Task: estimate the HSE06 result for Sr2Ta2O7 in Cmcm (+2.25% shear strain between [100] and [001]).
Answer: computed band gap 4.41 eV
In experiments on unstrained Sr2Ta2O7 (Cmcm), the band gap is 4.6 eV (powder).